{"compound": "Sr2Pt4Al3", "space_group": "Cmce, no. 64", "method": "DFT-r2SCAN", "number of 5d electrons per platinum atom in filled states": 9.2, "occupied Pt 5d band centre relative to EF [eV]": -3.51, "number of 3p electrons per aluminum atom in filled states": 2.3, "occupied Al 3p band centre relative to EF [eV]": -3.49}